With r2SCAN+D4, we obtain for Ge$_{3}$I$_{4}$Br$_{2}$ (P2$_{1}$/c) a volume of 35.4 Å³ per atom.
Calculations on a (001) slab of Be$_{3}$Cu (P-4m2) with DFT-r2SCAN yield a work function of 4.79 eV.
With DFT-r2SCAN, we obtain for Sn$_{2}$Er$_{2}$SiTe (Cmcm) a formation energy of -0.81 eV per atom.
With DFT-HSE06, we obtain for ordered Hg$_{0.5}$Cd$_{0.5}$In$_{2}$Se$_{4}$ (F-43m) a computed band gap of 0.66 eV.